Calculations on VGa2O4 (Imma) with r2SCAN+U yield a mass density of 5.78 g/cc, an energy relative to competing phases of 49 meV per atom and a DOS(EF) of 0.04 per eV per atom.

With r²SCAN, we obtain for Na2RbBO3 (Pmmn) a mass density of 3.32 g/cc, an energy relative to competing phases of -31 meV per atom and an E_coh of 4.66 eV per atom.

Calculations on perovskite calcium ferrate(IV) (Pnma) with r²SCAN yield a mass density of 4.53 g/cc and a DOS(EF) of 0.06 per eV per atom.

Calculations on half-Heusler ScPdSb (F-43m) with r²SCAN yield a mass density of 7.11 g/cc, an energy relative to competing phases of -202 meV per atom and an E_coh of 4.70 eV per atom.

With optB86b-vdW, we obtain for Au2Sb3 (R-3m) a mass density of 10.32 g/cc, an energy relative to competing phases of 22 meV per atom and a DOS(EF) of 0.53 per eV per atom.

With r²SCAN, we obtain for rhombohedral aluminum carbide a mass density of 2.98 g/cc, an energy relative to competing phases of -220 meV per atom and an E_coh of 5.54 eV per atom. Experiment gives it a density of 2.99 g/cm³ (theoretical density).

With r²SCAN, we obtain for CaCu2Zn9 (I41/amd) a mass density of 6.95 g/cc, an energy relative to competing phases of -19 meV per atom, an E_coh of 2.14 eV per atom and a DOS(EF) of 0.34 per eV per atom.

With r²SCAN, we obtain for Ni4CaB4 (P42/n) a mass density of 5.65 g/cc, an energy relative to competing phases of 51 meV per atom, an E_coh of 5.40 eV per atom and a DOS(EF) of 0.44 per eV per atom.

With r²SCAN, we obtain for Pt5Rh (P4/mmm) a mass density of 19.79 g/cc, an energy relative to competing phases of 3 meV per atom, an E_coh of 5.65 eV per atom and a DOS(EF) of 1.47 per eV per atom.

Calculations on Mo6Ta5Hf (Immm) with r²SCAN yield a mass density of 13.63 g/cc, an energy relative to competing phases of 36 meV per atom, an E_coh of 6.81 eV per atom and a DOS(EF) of 0.84 per eV per atom.

Calculations on TmNiO3 (Pnma) with r²SCAN yield a mass density of 8.99 g/cc and an energy relative to competing phases of -42 meV per atom.

Calculations on usovite (Al2MgCaBa2F14) with r²SCAN yield a mass density of 4.26 g/cc, an energy relative to competing phases of -9 meV per atom and an E_coh of 5.44 eV per atom. Experimentally, it has a density of 4.26 g/cm³ (usovite, calculated from X-ray cell).

Calculations on Mn2CuSr4O9 (P1) with r2SCAN+U+rVV10 yield a mass density of 5.40 g/cc and an energy relative to competing phases of -8 meV per atom.

Calculations on InTaS2 (P-6m2) with r²SCAN yield a mass density of 7.13 g/cc, an energy relative to competing phases of -26 meV per atom and a DOS(EF) of 0.34 per eV per atom.

With r²SCAN, we obtain for HgCu2SiTe3Se (Cm) a mass density of 6.39 g/cc, an energy relative to competing phases of 26 meV per atom and an E_coh of 2.97 eV per atom.

With r²SCAN, we obtain for Sc5PS4 (Immm) a mass density of 3.56 g/cc, an energy relative to competing phases of 9 meV per atom, an E_coh of 5.59 eV per atom and a DOS(EF) of 0.47 per eV per atom.

Calculations on NaScHfO4 (Pmc21) with r²SCAN yield a mass density of 6.11 g/cc, an energy relative to competing phases of 10 meV per atom and an E_coh of 6.66 eV per atom.

Calculations on nickel selenate (NiSeO4) (Cmcm) with r2SCAN+U yield a mass density of 4.77 g/cc and an energy relative to competing phases of -79 meV per atom. As measured, it has a density of 4.808 g/cm³ (NiSO4 type, 298 K, X-ray density, X-ray powder diffraction).

With r²SCAN, we obtain for FeGa2Se4 (P-42m) a mass density of 5.00 g/cc, an energy relative to competing phases of 3 meV per atom and an E_coh of 3.54 eV per atom.

Calculations on GaZnLa (P63/mmc) with r²SCAN yield a mass density of 6.45 g/cc, an energy relative to competing phases of 24 meV per atom and a DOS(EF) of 0.39 per eV per atom.

Calculations on Sc5Ni2Bi (I4/mcm) (no spin) with r²SCAN yield a mass density of 5.60 g/cc, an E_coh of 4.44 eV per atom and a DOS(EF) of 1.154 per eV per atom.

Calculations on VCaNaO4 (Cmcm) with r²SCAN yield a mass density of 3.05 g/cc, an energy relative to competing phases of 13 meV per atom and an E_coh of 5.59 eV per atom.

Calculations on AlGaSb2 (I-42d) with r2SCAN+rVV10 yield a mass density of 4.90 g/cc, an energy relative to competing phases of 3 meV per atom and an E_coh of 3.31 eV per atom.

With r²SCAN, we obtain for Ti3Sc5N8 (R-3m) a mass density of 4.73 g/cc, an energy relative to competing phases of 4 meV per atom, an E_coh of 6.62 eV per atom and a DOS(EF) of 0.27 per eV per atom.